{"compound": "sapphire (Al2O3)", "system": "vanadium at the aluminum position, charge 0, spin 1, about C3 symmetry, nucleus: Al with 6 O at 1.85 to 1.97 Å, 2.81 Å from the atom with the most spin, mean of 3 alike", "method": "HSE06", "remark": "the isotropic part lacks core polarization", "smallest-magnitude principal component of A(²⁷Al) [MHz]": 1.75, "²⁷Al principal hyperfine constant Aii (middle in magnitude) [MHz]": 1.78, "principal ²⁷Al hyperfine coupling of largest magnitude [MHz]": 4.35}